DFT results

Within r2SCAN+rVV10, CdZnInOF₅ [Cmmm] is found to have an E_form of -2.4 eV per atom.

Within DFT-r2SCAN, Mg₂Al₃CrS₈ [R3̄m] is found to have an E_form of -1.4 eV per atom.

Within DFT-PBEsol, HfTiAlN [P6₃mc] is found to have an E_form of -1.2 eV per atom.

Within DFT-r2SCAN, Ra₈Hg₄Sn₃Bi [Pmm2] is found to have an E_form of -0.6 eV per atom.

Within DFT-r2SCAN, MgZrSb [P4/nmm] is found to have an E_form of -0.6 eV per atom.

Within DFT-r2SCAN, SrYTiN₃ [C2/c] is found to have an E_form of -1.6 eV per atom.

Within DFT-r2SCAN, Zn₃In₃Sn₂P₆ [I4̄3m] is found to have an E_form of -0.1 eV per atom.

Ba3HgTa2O9 [P-3m1] was studied in DFT-r2SCAN, where its E_form equals -2.9 eV per atom.

Sr₄V₂O₄(Se₂O₅)(SeO₃)₄ [Fdd2] was studied in DFT-r2SCAN, where its E_form equals -1.9 eV per atom.

CuBe3AlO5 [R3m] was studied in r2SCAN+U, where its E_form equals -2.8 eV per atom.

Within r2SCAN+rVV10, In₈As₂Se₉ [P3] is found to have an E_form of -0.6 eV per atom.

Pd₂Ga₃Ge [P4̄m2] was studied in DFT-r2SCAN, where its E_form equals -0.4 eV per atom.